Calculated properties

PBEsol run on ClO2PbY (I4mm, tetragonal) finished: effective mass of electrons = 0.51 m_e
HLE17 run on Bi2O6PbZr (R3, rhombohedral) finished: effective mass of electrons = 1.00 m_e
PBEsol run on BaBiCaO6Sb (R3, rhombohedral) finished: effective mass of electrons = 0.49 m_e
rVV10 run on Cl6Cu2Sn (R3, rhombohedral) finished: effective mass of electrons = 0.30 m_e
PBEsol run on Au2Br3IRb6 (C2, monoclinic) finished: effective mass of electrons = 0.68 m_e
r2SCAN run on Pb2S4SnZn (Pm, monoclinic) finished: effective mass of electrons = 0.52 m_e
PBEsol run on AlBiO2S (P4mm, tetragonal) finished: effective mass of electrons = 0.40 m_e
PBEsol run on Br2CsK (R-3m, rhombohedral) finished: effective mass of electrons = 0.37 m_e
LDA run on GaLi2Te4Tl (I-4, tetragonal) (remark: doubtful) finished: effective mass of electrons = 0.18 m_e
r2SCAN+D3(BJ) run on MgCdZnSe3 (Cm) finished: effective mass of electrons = 0.15 m_e
HLE16 run on CuInMg2S4 (I-42m, tetragonal) finished: effective mass of electrons = 0.39 m_e
r2SCAN+rVV10 run on BiSc3SeTe5 (Cm, monoclinic) (remark: doubtful) finished: effective mass of electrons = 0.68 m_e
r2SCAN run on Li2Na2O4Ti (C2/m, monoclinic) (remark: doubtful) finished: effective mass of electrons = 1.90 m_e
PBEsol run on BaO6Pb2Ti (P4mm, tetragonal) finished: effective mass of electrons = 0.26 m_e
PBEsol run on Ag2At6InLi3 (P31m, trigonal) (remark: doubtful) finished: effective mass of electrons = 0.42 m_e
GAM run on CCsFO3Sr (P-6m2, hexagonal) finished: effective mass of electrons = 0.53 m_e
WC run on LiO2Y (R-3m, rhombohedral) finished: effective mass of electrons = 0.49 m_e
PBEsol run on Ba2ZrGeO6 (P4/mmm) finished: effective mass of electrons = 0.31 m_e
SCAN run on As3ScTe6 (R3m, rhombohedral) finished: effective mass of electrons = 0.13 m_e
r2SCAN+SOC run on Cl4Fr2Pb (I4/mmm, tetragonal) finished: effective mass of electrons = 0.32 m_e
LDA run on B4InN5 (I-4m2, tetragonal) (remark: doubtful) finished: effective mass of electrons = 6.06 m_e
HSE06 run on HgZnSeTe (Cc) finished: effective mass of electrons = 0.07 m_e
WC run on LiNbOsSn (F-43m) finished: effective mass of electrons = 0.37 m_e
LDA run on C6Si5Sn (P3m1, trigonal) finished: effective mass of electrons = 0.45 m_e